r²SCAN gives LaCuOS(100) [P4/nmm] (film thickness 3.9 Å) an electron affinity χ of 2.69 eV.
GGA-PBE predicts that NaSnSb(10-10) [P6<sub>3</sub>mc] (film thickness 3.7 Å) has an electron affinity χ of 3.94 eV.